LiKSe [No. 129], (110) in-plane biaxial strain of -0.75%
functional: PBEsol
calculated band-gap energy: 2.64 eV

rutile GeO2 [No. 136], (001) in-plane biaxial strain of +1%
functional: PBE0
calculated band-gap energy: 4.23 eV
measured: unstrained GeO2 (rutile, P42/mnm): optical gap 5.35 eV (direct-allowed transition)

WGeSi [I4mm]
functional: PBE+rVV10L
calculated band-gap energy: 0.00 eV

K4HBr3 [No. 221]
functional: HSE06@PBE
calculated band-gap energy: 4.38 eV

zinc-blende AlAs [No. 216], [111] axis strained uniaxially by -3%
functional: PBE
calculated band-gap energy: 1.24 eV
measured: unstrained AlAs (F-43m): band gap 2.2 eV (298 K)

CaGeO3 [No. 167]
functional: HSE06@PBE
calculated band-gap energy: 4.67 eV

hexagonal close-packed Y, (11-20) in-plane biaxial strain of +1.5%
functional: r2SCAN
calculated band-gap energy: 0.00 eV
measured: unstrained Y (α, P63/mmc): band gap 0 eV (a metal, no gap)

wurtzite MgS [P63mc]
functional: AM05
calculated band-gap energy: 3.38 eV

C15 ZrZn2 [Fd-3m], -3% uniaxial strain along [001]
functional: LDA
calculated band-gap energy: 0.00 eV
measured: unstrained ZrZn2 (cubic Laves, MgCu2 type, Fd-3m): band gap 0 eV (a metal, no gap)

rock-salt ZnO [No. 225]
functional: GW (G₀W₀@PBE)
calculated band-gap energy: 2.36 eV
measured: ZnO (phase not stated): band gap 3.37 eV (intrinsic ZnO)

B1 BaSe
functional: GW (G₀W₀@PBE)
calculated band-gap energy: 3.10 eV
measured: band gap 3.42 eV (NaCl structure, 2 K, indirect, X-Gamma)

NbTa2N3 [No. 155]
functional: HSE06
calculated band-gap energy: 0.00 eV